{"formula": "gas-phase dissociative ionization e⁻ + HfCp2(OMe)2 → HfCp(OMe)2⁺ + Cp + 2 e⁻", "xc": "B2GP-PLYP-D3(BJ)//ωB97X-D3(BJ)", "remark": "not checked against measurements", "0 K thermochemical threshold energy [eV]": 9.39}
{"formula": "the gas-phase dissociative ionization e⁻ + Si(NH2)(NMe2) → Si(NMe2) + NH2⁺ + 2 e⁻", "xc": "ωB97M-V//ωB97X-D3(BJ)", "remark": "not checked against measurements", "0 K thermochemical threshold energy [eV]": 15.39}
{"formula": "gas-phase dissociative ionization e⁻ + Zn(MeCp)2 → Zn(MeCp)⁺ + MeCp + 2 e⁻", "xc": "r2SCAN-D4//ωB97X-D3(BJ)", "remark": "not checked against measurements", "0 K thermochemical threshold energy [eV]": 9.94}
{"formula": "gas-phase dissociative ionization e⁻ + SiH(OEt)2 → SiH(OEt) + OEt⁺ (rearranged) + 2 e⁻", "xc": "B2GP-PLYP-D3(BJ)//ωB97X-D3(BJ)", "remark": "not checked against measurements", "0 K thermochemical threshold energy [eV]": 9.65}